Calculated properties

| formula | case | theory | remark | result |
|---|---|---|---|---|
| α-cristobalite SiO2(101) with 4.9 single silanols per nm² | reaction O-SiMe3* + N2O → O-SiMe2(OMe)* + N2 (oxidant's insertion; following O-H* + SiMe3(NMe2) → O-SiMe3* + HNMe2; the grafted Si is bonded to one O of the surface), 1.63 nm² cell | transition-state theory on HSE06-D3(BJ)//r2SCAN+rVV10 | not checked against measurements | log₁₀ of the rate of crossing the barrier from the gas, per free site, in s⁻¹, at p = 1 Torr and T = 100 °C -33.7; log₁₀ of the rate of crossing the barrier from the gas, per free site, in s⁻¹, at p = 1 Torr and T = 200 °C -26.1; log₁₀ of the rate of crossing the barrier from the gas, per free site, in s⁻¹, at p = 1 Torr and T = 300 °C -21.2; log₁₀ of the rate of crossing the barrier from the gas, per free site, in s⁻¹, at p = 1 Torr and T = 400 °C -17.7; base-10 logarithm of the rate constant (s⁻¹) at 100 °C, with the adsorbed state as the initial state -27.0; base-10 logarithm of the rate constant (s⁻¹) at 200 °C, with the adsorbed state as the initial state -18.8 |
| half-OH, half-H terminated Si(100)-(2×1) surface (one of each per dimer, every OH on the same side of the row) | etch step (*Si)2(*SiH)Si(OH) + HF(g) → (*Si)2(*SiH)SiF + H2O(g) (HF replacing OH), 1.18 nm² surface cell | transition-state theory on r2SCAN+rVV10 | this method missed its lab check on barriers | log10 of the rate per vacant site in s⁻¹ for barrier crossing from the gas phase, 1 Torr and 250 °C 0.4; log10 of the rate per vacant site in s⁻¹ for barrier crossing from the gas phase, 1 Torr and 600 °C 1.0; base-10 logarithm of the forward rate constant in s⁻¹ at 25 °C, with the adsorbed state as the initial state -2.2; base-10 logarithm of the forward rate constant in s⁻¹ at 250 °C, with the adsorbed state as the initial state 3.9; base-10 logarithm of the forward rate constant in s⁻¹ at 600 °C, with the adsorbed state as the initial state 7.1 |